Calculated properties

protonolysis reaction MoO2Br2(g) + HCl(g) → MoO2BrCl(g) + HBr(g) by transition-state theory with Eckart tunneling on CCSD(T)//ωB97X-D3(BJ) (remark: the same calculation in ωB97M-V missed its lab check on rates; its basis overbinds saddles with such heavy atoms, so the barrier is probably too low) -> log10(k_∞/cm³ molecule⁻¹ s⁻¹) at 100 °C -21.4, log10(k_∞/cm³ molecule⁻¹ s⁻¹) at 200 °C -19.7, log10(k_∞/cm³ molecule⁻¹ s⁻¹) at 300 °C -18.5, log10(k_∞/cm³ molecule⁻¹ s⁻¹) at 400 °C -17.7
gas-phase addition reaction of CrO2Cl2 with H2O giving CrO(OH)2Cl2 by transition-state theory with Eckart tunneling on ωB97M-V//ωB97X-D3(BJ) (remark: not checked against measurements; may be far slower at low pressure) -> log10(k_∞/cm³ molecule⁻¹ s⁻¹) at 100 °C -33.3, log10(k_∞/cm³ molecule⁻¹ s⁻¹) at 200 °C -29.2, log10(k_∞/cm³ molecule⁻¹ s⁻¹) at 300 °C -26.5, log10(k_∞/cm³ molecule⁻¹ s⁻¹) at 400 °C -24.5
gas-phase reaction SiCl(CH3)3 + C6H5OH → Si(CH3)3(OC6H5) + HCl, second reactant: a molecular model of a phenolic hydroxyl; surface modeled: an oxidised carbon mask, or a resist by transition-state theory with Eckart tunneling on PBE0-D3(BJ)//ωB97X-D3(BJ) (remark: not checked against measurements) -> log10(k_∞/cm³ molecule⁻¹ s⁻¹) at 100 °C -31.1, log10(k_∞/cm³ molecule⁻¹ s⁻¹) at 200 °C -27.9, log10(k_∞/cm³ molecule⁻¹ s⁻¹) at 300 °C -25.8, log10(k_∞/cm³ molecule⁻¹ s⁻¹) at 400 °C -24.3
vapor-phase conversion of B(CH3)3 and SiH2Cl2 into BCl(CH3)2 and SiH2ClCH3 by exchange of ligands by transition-state theory with Eckart tunneling on CCSD(T)//ωB97X-D3(BJ) (remark: not checked against measurements) -> log10(k_∞/cm³ molecule⁻¹ s⁻¹) at 100 °C -40.4, log10(k_∞/cm³ molecule⁻¹ s⁻¹) at 200 °C -35.0, log10(k_∞/cm³ molecule⁻¹ s⁻¹) at 300 °C -31.5, log10(k_∞/cm³ molecule⁻¹ s⁻¹) at 400 °C -29.0
gas-phase reaction Si(CH3)2(N(CH3)2)2 + Si(OH)(NH2)3 → Si(CH3)2(N(CH3)2)(OSi(NH2)3) + HN(CH3)2, second reactant: a molecular model of a silanol on nitride; surface modeled: silicon nitride by transition-state theory with Eckart tunneling on PW6B95-D3(BJ)//ωB97X-D3(BJ) (remark: not checked against measurements; part of the path wasn't followed, so the barrier may be higher) -> log10(k_∞/cm³ molecule⁻¹ s⁻¹) at 100 °C -25.4, log10(k_∞/cm³ molecule⁻¹ s⁻¹) at 200 °C -23.7, log10(k_∞/cm³ molecule⁻¹ s⁻¹) at 300 °C -22.6, log10(k_∞/cm³ molecule⁻¹ s⁻¹) at 400 °C -21.8
TiCl3 + CH3Cl abstraction channel of the gas-phase TiCl4 + CH3 reaction by transition-state theory with Eckart tunneling on r2SCAN-D4//ωB97X-D3(BJ) (remark: not checked against measurements) -> log10(k_∞/cm³ molecule⁻¹ s⁻¹) at 100 °C -17.4, log10(k_∞/cm³ molecule⁻¹ s⁻¹) at 200 °C -15.6, log10(k_∞/cm³ molecule⁻¹ s⁻¹) at 300 °C -14.5, log10(k_∞/cm³ molecule⁻¹ s⁻¹) at 400 °C -13.8
the gas-phase abstraction Ru(cymene)(chd) + OH → Ru(cyclo[C(CH(CH3)2)CHCHC(CH2)CHCH])(chd) + H2O, chd: 1,3-cyclohexadiene, cymene: p-cymene by transition-state theory with Eckart tunneling on PW6B95-D3(BJ)//ωB97X-D3(BJ) (remark: not checked against measurements; overstated, as the saddle lies below the reactants) -> log10(k_∞/cm³ molecule⁻¹ s⁻¹) at 100 °C -9.3, log10(k_∞/cm³ molecule⁻¹ s⁻¹) at 200 °C -9.2, log10(k_∞/cm³ molecule⁻¹ s⁻¹) at 300 °C -9.4, log10(k_∞/cm³ molecule⁻¹ s⁻¹) at 400 °C -9.8
gas-phase oxidative addition Ru(CH3)Cp(CO) + NH3 → RuH(CH3)(NH2)Cp(CO) by transition-state theory with Eckart tunneling on r2SCAN-D4//ωB97X-D3(BJ) (remark: the same calculation in ωB97M-V missed its lab check on rates; may be far slower at low pressure) -> log10(k_∞/cm³ molecule⁻¹ s⁻¹) at 100 °C -17.2, log10(k_∞/cm³ molecule⁻¹ s⁻¹) at 200 °C -16.5, log10(k_∞/cm³ molecule⁻¹ s⁻¹) at 300 °C -16.1, log10(k_∞/cm³ molecule⁻¹ s⁻¹) at 400 °C -15.7
the gas-phase protolysis Ir(EtCp)(chd) + HCl → Ir(chd)Cl + EtCpH, EtCpH: 1-ethylcyclopentadiene, chd: 1,3-cyclohexadiene by transition-state theory with Eckart tunneling on r2SCAN-D4//ωB97X-D3(BJ) (remark: the same calculation in ωB97M-V missed its lab check on rates) -> log10(k_∞/cm³ molecule⁻¹ s⁻¹) at 100 °C -26.5, log10(k_∞/cm³ molecule⁻¹ s⁻¹) at 200 °C -23.8, log10(k_∞/cm³ molecule⁻¹ s⁻¹) at 300 °C -22.0, log10(k_∞/cm³ molecule⁻¹ s⁻¹) at 400 °C -20.7
gas-phase reaction SiCl3(CH2CH2CH3) + Si(OH)(NH2)3 → Si(NH2)3(OSiCl2(CH2CH2CH3)) + HCl, second reactant: a molecular model of a silanol on nitride; surface modeled: silicon nitride by transition-state theory with Eckart tunneling on PW6B95-D3(BJ)//ωB97X-D3(BJ) (remark: not checked against measurements; part of the path wasn't followed, so the barrier may be higher) -> log10(k_∞/cm³ molecule⁻¹ s⁻¹) at 100 °C -21.7, log10(k_∞/cm³ molecule⁻¹ s⁻¹) at 200 °C -20.5, log10(k_∞/cm³ molecule⁻¹ s⁻¹) at 300 °C -19.8, log10(k_∞/cm³ molecule⁻¹ s⁻¹) at 400 °C -19.3
vapor-phase conversion of BCl3 and AlI3 into BCl2I and AlClI2 by exchange of ligands by transition-state theory with Eckart tunneling on r2SCAN-D4//ωB97X-D3(BJ) (remark: not checked against measurements; overstated, as the saddle lies below the reactants) -> log10(k_∞/cm³ molecule⁻¹ s⁻¹) at 100 °C -14.5, log10(k_∞/cm³ molecule⁻¹ s⁻¹) at 200 °C -14.6, log10(k_∞/cm³ molecule⁻¹ s⁻¹) at 300 °C -14.6, log10(k_∞/cm³ molecule⁻¹ s⁻¹) at 400 °C -14.6
gas-phase formation of Ta(SiHCl2)Cl4 and HCl from TaCl5 and SiH2Cl2 by silylation by transition-state theory with Eckart tunneling on PBE0-D3(BJ)//ωB97X-D3(BJ) (remark: not checked against measurements) -> log10(k_∞/cm³ molecule⁻¹ s⁻¹) at 100 °C -33.0, log10(k_∞/cm³ molecule⁻¹ s⁻¹) at 200 °C -29.1, log10(k_∞/cm³ molecule⁻¹ s⁻¹) at 300 °C -26.5, log10(k_∞/cm³ molecule⁻¹ s⁻¹) at 400 °C -24.6
gas-phase formation of Al(C2H5)2(SiH3) and C2H6 from Al(C2H5)3 and SiH4 by silylation by transition-state theory with Eckart tunneling on r2SCAN-D4//ωB97X-D3(BJ) (remark: not checked against measurements) -> log10(k_∞/cm³ molecule⁻¹ s⁻¹) at 100 °C -25.4, log10(k_∞/cm³ molecule⁻¹ s⁻¹) at 200 °C -22.8, log10(k_∞/cm³ molecule⁻¹ s⁻¹) at 300 °C -21.1, log10(k_∞/cm³ molecule⁻¹ s⁻¹) at 400 °C -19.8
the gas-phase reaction MoOF4 + SiCl(OSiH3)3 → MoOClF3 + SiF(OSiH3)3, second reactant: a molecular model of a chloride; surface modeled: silica by transition-state theory with Eckart tunneling on r2SCAN-D4//ωB97X-D3(BJ) (remark: not checked against measurements) -> log10(k_∞/cm³ molecule⁻¹ s⁻¹) at 100 °C -25.4, log10(k_∞/cm³ molecule⁻¹ s⁻¹) at 200 °C -23.5, log10(k_∞/cm³ molecule⁻¹ s⁻¹) at 300 °C -22.2, log10(k_∞/cm³ molecule⁻¹ s⁻¹) at 400 °C -21.3
protonolysis reaction Al(CH3)2Cl(g) + CH3OH(g) → Al(CH3O)(CH3)Cl(g) + CH4(g) by transition-state theory with Eckart tunneling on PW6B95-D3(BJ)//ωB97X-D3(BJ) (remark: the same calculation in ωB97M-V missed its lab check on rates; overstated, as the saddle lies below the reactants) -> log10(k_∞/cm³ molecule⁻¹ s⁻¹) at 100 °C -12.1, log10(k_∞/cm³ molecule⁻¹ s⁻¹) at 200 °C -12.6, log10(k_∞/cm³ molecule⁻¹ s⁻¹) at 300 °C -12.8, log10(k_∞/cm³ molecule⁻¹ s⁻¹) at 400 °C -13.0
vapor-phase conversion of SiH2Cl2 and SiH3N(CH3)2 into SiHCl2N(CH3)2 and SiH4 by exchange of ligands by transition-state theory with Eckart tunneling on CCSD(T)//ωB97X-D3(BJ) (remark: not checked against measurements; part of the path wasn't followed, so the barrier may be higher) -> log10(k_∞/cm³ molecule⁻¹ s⁻¹) at 100 °C -26.8, log10(k_∞/cm³ molecule⁻¹ s⁻¹) at 200 °C -24.5, log10(k_∞/cm³ molecule⁻¹ s⁻¹) at 300 °C -22.9, log10(k_∞/cm³ molecule⁻¹ s⁻¹) at 400 °C -21.8
the gas-phase protolysis Ir(acac)(CO)2 + HCOOH → Ir(HCOO)(CO)2 + Hacac, Hacac: acetylacetone (enol), acac: acetylacetonate by transition-state theory with Eckart tunneling on PW6B95-D3(BJ)//ωB97X-D3(BJ) (remark: the same calculation in ωB97M-V missed its lab check on rates; a lower saddle may exist) -> log10(k_∞/cm³ molecule⁻¹ s⁻¹) at 100 °C -20.0, log10(k_∞/cm³ molecule⁻¹ s⁻¹) at 200 °C -18.8, log10(k_∞/cm³ molecule⁻¹ s⁻¹) at 300 °C -18.0, log10(k_∞/cm³ molecule⁻¹ s⁻¹) at 400 °C -17.5
gas-phase abstraction Pt(MeCp)(CH3)3 + CH3 → Pt(MeCp)(CH2)(CH3)2 + CH4 by transition-state theory with Eckart tunneling on PW6B95-D3(BJ)//ωB97X-D3(BJ) (remark: not checked against measurements) -> log10(k_∞/cm³ molecule⁻¹ s⁻¹) at 100 °C -18.0, log10(k_∞/cm³ molecule⁻¹ s⁻¹) at 200 °C -17.2, log10(k_∞/cm³ molecule⁻¹ s⁻¹) at 300 °C -16.6, log10(k_∞/cm³ molecule⁻¹ s⁻¹) at 400 °C -16.2
abstraction WOCl4(g) + H(g) → WOCl3(g) + HCl(g) by transition-state theory with Eckart tunneling on CCSD(T)//ωB97X-D3(BJ) (remark: not checked against measurements; strong spin-orbit coupling is left out; its basis overbinds saddles with such heavy atoms, so the barrier is probably too low) -> log10(k_∞/cm³ molecule⁻¹ s⁻¹) at 100 °C -11.9, log10(k_∞/cm³ molecule⁻¹ s⁻¹) at 200 °C -11.4, log10(k_∞/cm³ molecule⁻¹ s⁻¹) at 300 °C -11.1, log10(k_∞/cm³ molecule⁻¹ s⁻¹) at 400 °C -10.9
oxidative addition reaction Ru(CO)4 + CH4 → RuH(CH3)(CO)4 in the gas phase by transition-state theory with Eckart tunneling on CCSD(T)//ωB97X-D3(BJ) (remark: the same calculation in ωB97M-V missed its lab check on rates; may be far slower at low pressure; its basis overbinds saddles with such heavy atoms, so the barrier is probably too low) -> log10(k_∞/cm³ molecule⁻¹ s⁻¹) at 100 °C -20.4, log10(k_∞/cm³ molecule⁻¹ s⁻¹) at 200 °C -18.9, log10(k_∞/cm³ molecule⁻¹ s⁻¹) at 300 °C -17.8, log10(k_∞/cm³ molecule⁻¹ s⁻¹) at 400 °C -17.0
gas-phase protolysis Rh(cod)Cp + HI → Rh(cod)I + CpH, cod: 1,5-cyclooctadiene by transition-state theory with Eckart tunneling on ωB97M-V//ωB97X-D3(BJ) (remark: this method missed its lab check on rates) -> log10(k_∞/cm³ molecule⁻¹ s⁻¹) at 100 °C -22.0, log10(k_∞/cm³ molecule⁻¹ s⁻¹) at 200 °C -20.3, log10(k_∞/cm³ molecule⁻¹ s⁻¹) at 300 °C -19.1, log10(k_∞/cm³ molecule⁻¹ s⁻¹) at 400 °C -18.3
gas-phase formation of CH3Si(CH3)2SiH3 and HCl from SiCl(CH3)3 and SiH4 by silylation by transition-state theory with Eckart tunneling on r2SCAN-D4//ωB97X-D3(BJ) (remark: not checked against measurements) -> log10(k_∞/cm³ molecule⁻¹ s⁻¹) at 100 °C -44.5, log10(k_∞/cm³ molecule⁻¹ s⁻¹) at 200 °C -37.7, log10(k_∞/cm³ molecule⁻¹ s⁻¹) at 300 °C -33.2, log10(k_∞/cm³ molecule⁻¹ s⁻¹) at 400 °C -30.1
protonolysis reaction SiH2Cl2(g) + N2H4(g) → SiH2ClNHNH2(g) + HCl(g) by transition-state theory with Eckart tunneling on r2SCAN-D4//ωB97X-D3(BJ) (remark: the same calculation in ωB97M-V missed its lab check on rates) -> log10(k_∞/cm³ molecule⁻¹ s⁻¹) at 100 °C -16.3, log10(k_∞/cm³ molecule⁻¹ s⁻¹) at 200 °C -15.8, log10(k_∞/cm³ molecule⁻¹ s⁻¹) at 300 °C -15.5, log10(k_∞/cm³ molecule⁻¹ s⁻¹) at 400 °C -15.2
gas-phase protolysis MoH2Cp2 + HCl → MoHCp2Cl + H2 by transition-state theory with Eckart tunneling on ωB97M-V//ωB97X-D3(BJ) (remark: this method missed its lab check on rates) -> log10(k_∞/cm³ molecule⁻¹ s⁻¹) at 100 °C -27.7, log10(k_∞/cm³ molecule⁻¹ s⁻¹) at 200 °C -24.5, log10(k_∞/cm³ molecule⁻¹ s⁻¹) at 300 °C -22.4, log10(k_∞/cm³ molecule⁻¹ s⁻¹) at 400 °C -20.9